Computed values

prereaction complex for the insertion AlCl3(g) + SiCl2(g) → Al(SiCl3)Cl2(g), singlet
functional: PW6B95-D3(BJ)//ωB97X-D3(BJ)
remark: not checked against measurements
enthalpy at 298 K relative to the separated reactants: -91.7 kJ/mol

SnF4 bulk phase (I4/mmm), etch reaction SnF4(s) + HNMe2(g) → SnF3(NMe2)(g) + HF(g)
functional: RPBE//r2SCAN+rVV10
remark: only r2SCAN+rVV10 has a lab check's verdict
overall reaction energy per atom removed: 0.69 eV

an isolated pair of neutral Pd and Cs atoms, lowest electronic state found, classical scattering by the repulsive part of the potential, by centre-of-mass energy
functional: scalar-relativistic MP2
remark: not checked against measurements
momentum-transfer cross section (at 100 eV): 5.32 Å²
momentum-transfer cross section (at 300 eV): 3.56 Å²

RuAl(110) / TiN(111) (N-terminated) coincidence interface containing interstitial C, one solute atom per 1.64 nm², matched at 13:21 surface cells, rotated by 11.3°, TiN strained by 1.7% and -1.2%
functional: RPBE
remark: the same calculation in r2SCAN missed its lab check; an idealized interface, with no sites tried inside the TiN
Rice-Wang change in the work of separation per solute atom (negative if embrittling) (solute on the TiN fracture surface): -0.38 eV

intermediate in the aqueous cleavage of the Ge-H bond of Ge(SiH3)2(OH)-H (a cluster model of SiGe) by HF, 3 further explicit waters, etchant at 1 mol/L, associative path; at this point: adduct
functional: ωB97M-V/SMD//B3LYP-D4
Ge-H Wiberg bond order (bond to the leaving group): 0.94
intrinsic atomic orbital charge on the central Ge: 0.50 e
intrinsic atomic orbital charge on the leaving H: -0.08 e
Ge-F Wiberg bond order (new bond): 0.47

vacancy-compensated Ba-doped Pca2₁ HfO2, Ba on 3.12% of cation sites and vacancies on 1.56% of O sites, (111) film at -2% biaxial strain, one quasi-random Hf31BaO63 cell, uniform polarization reversal through the tetragonal structure
functional: r2SCAN+rVV10
remark: the tetragonal structure is no minimum here, so the path may pass by others
volume per cation site (at the transition state): 33.10 Å³
computed band gap (at the transition state): 4.13 eV

surface reaction CH2NH_ads → CH2N_ads + H_ads on single-crystal Ni(111)
functional: r2SCAN+rVV10//rev-vdW-DF2
remark: not checked against measurements
reaction energy (each species adsorbed separately): -0.47 eV

NH2 adlayer on the Al/Rh-terminated RhAl(110) surface, 1.01 nm² cell
functional: RPBE//rev-vdW-DF2
remark: not checked against measurements; the surface itself rearranges; at best metastable in rev-vdW-DF2; a forced packing, past saturation
mean formation energy per adsorbate (15.8 per nm², against NH3(g) and H2(g)): 1.01 eV

gas-phase dissociative ionization e⁻ + Ru(allyl)Br(CO)2 → RuBr(CO)2 + allyl⁺ + 2 e⁻
functional: r2SCAN-D4//ωB97X-D3(BJ)
remark: not checked against measurements
thermochemical threshold energy at 0 K: 10.51 eV

bare ruthenium(0001), reaction Ru(EtCp)2 → C14H17Ru* + H* (by C-H scission; Ru(EtCp)2 = bis(ethylcyclopentadienyl)ruthenium) at a full inhibitor layer of trimethylamine (bound by NMe3 → C3H8N* + ½ H2; 3.2 per nm²), less one molecule per cell,, 1.57 nm² cell
functional: r2SCAN+rVV10
reacting C-H distance at the transition state: 1.48 Å
reacting H-Ru distance at the transition state: 1.70 Å
reacting C-Ru distance at the transition state: 2.14 Å

the gas-phase reaction InMe2(NHtBu) → InMe2 + NHtBu
functional: PBE0-D3(BJ)
remark: not checked against measurements
bond dissociation enthalpy at 298 K: 280.1 kJ/mol
reaction entropy at 298 K and 1 bar: 193 J/(mol K)

the gas-phase protolysis Ir(acac)3 + HCl → Ir(acac)2Cl + Hacac, Hacac: acetylacetone (enol), acac: acetylacetonate
functional: transition-state theory with Eckart tunneling on ωB97M-V//ωB97X-D3(BJ)
remark: this method missed its lab check on rates
log10 of the reaction probability per collision (100 °C, high-pressure limit): -19.3
log10 of the reaction probability per collision (200 °C, high-pressure limit): -16.0
log10 of the reaction probability per collision (300 °C, high-pressure limit): -13.8
log10 of the reaction probability per collision (400 °C, high-pressure limit): -12.3

wurtzite-type AlN with Sc substituting 33.3% of the cations in c-axis-oriented columns, stress-free, Al32Sc16N48 cell
functional: r2SCAN+rVV10
volume per cation site: 23.02 Å³
c/a ratio: 1.536
mean internal parameter u: 0.3942

amorphous In-Ga-Zn oxide (In:Ga:Zn = 10:1:1), O atom (bonded to 2 In and 1 Ga; 3.92 Å from the defect) at an O vacancy (charge +2; the missing O was bonded to 4 In; nearest metals In at 2.2 Å, In at 2.5 Å, In at 2.6 Å, In at 2.6 Å and In at 3.7 Å)
functional: DFT (r2SCAN)
remark: not checked against measurements; a learned potential made the glass; without the cell's charged background, about 0.2 eV higher per unit of positive charge; with the core hole its sign may differ
initial-state O 1s binding-energy shift (relative to its element's mean in the defect-free film): 0.07 eV
initial-state O 1s binding-energy shift (relative to the same atom without the defect): 0.24 eV

amorphous InGaZnO4 (a-InGaZnO4), O atom (bonded to 2 In, 1 Ga and 1 Zn; 2.77 Å from the defect) at an O vacancy holding one H (charge +1; as H on metal; the missing O was bonded to 1 In, 1 Ga and 1 Zn; nearest metals In at 1.9 Å, Ga at 2.3 Å, Zn at 2.4 Å, In at 2.8 Å and In at 3.4 Å)
functional: HSE06 on r2SCAN geometries
remark: such values missed their lab check; a learned potential made the glass
quadrupole coupling C_Q of ¹⁷O: -3.02 MHz

CH3NH2* → CH3* + NH2* on Mo(321)
functional: RPBE//rev-vdW-DF2
activation barrier from the adsorbed reactant: 1.27 eV
energy of the transition state relative to the gas-phase reactant: 0.48 eV

wurtzite GaN doped with 33.3% La on the cation sites, stress-free, one quasi-random Ga32La16N48 cell
functional: DFT (PBEsol)
remark: the same calculation in r2SCAN+rVV10 missed its lab check
optical permittivity perpendicular to c: 7.60
optical permittivity along c: 7.57

gaseous Mo(NtBu)2(NH2)⁻, singlet, anion of: amidobis(tert-butylimido)molybdenum
functional: ωB97X-D3(BJ)
shortest Mo-N distance (center to ligand): 1.755 Å
longest Mo-N distance (center to ligand): 2.000 Å
smallest N-Mo-N angle: 118 degrees
largest N-Mo-N angle: 121 degrees

aqueous Si–O scission in a Si(OH)3-OSiH3 cluster used to model SiO2 (H2O as the attacking species, F⁻ as the assisting anion), 3 further explicit waters, etchant at 1 mol/L, associative path
functional: PBE0-D3(BJ)/SMD//B3LYP-D4
remark: this method missed its lab check; the change with temperature is unreliable
log10 of the Eyring rate per bond in s⁻¹ (80 °C, 1 mol/L of etchant): 0.6

the gas-phase dissociation SiMe3(NHSiMe3) → SiMe2(NHSiMe3) + CH3
functional: r2SCAN-D4//ωB97X-D3(BJ)
remark: not checked against measurements
bond dissociation energy at 0 K: 3.60 eV

gaseous WCl(OH), name: chloro(hydroxo)tungsten
functional: ωB97M-V without VV10//ωB97X-D3(BJ)
remark: not checked against measurements; a ground state's spin is unsure
mean static electronic polarizability: 10.2 Å³

4H polytype of CdTiO3, stress-free
functional: DFT-LDA
remark: not checked against measurements; the 4H hexagonal cell's phonons weren't tested
energy relative to the perovskite phase: 278.2 meV per formula unit

clean (-111)-oriented monoclinic ZrO2 surface, C atom (in C3H10NSi; bonded to 3 H and Si; one of 3 alike) of reacted SiMe3(NHSiMe3) (split into C3H9Si (on O) and C3H10NSi (on Zr)), coverage 0.75 per nm²
functional: PBEsol ΔSCF on r2SCAN+rVV10 geometries
remark: its lab check passed, but had no case like this; other products may be lower
core-level C 1s binding energy (from the vacuum level of the adsorbate-free surface, calibrated to one measured line): 289.15 eV

Si cluster model SiHF2-SiH3 undergoing Si-Si oxidation by aqueous peroxyacetic acid, 3 further explicit waters, etchant at 1 mol/L, multistep oxidation
functional: ωB97M-V/SMD//B3LYP-D4
remark: this method missed its lab check
Gibbs energy barrier at 25 °C (largest rise from the reactants or any minimum reached first): 57.2 kJ/mol
log10 of the Eyring rate per bond in s⁻¹ (25 °C, 1 mol/L of etchant): 2.8
log10 of the second-order Eyring rate constant per bond in L mol⁻¹ s⁻¹ (25 °C, dilute limit): 2.8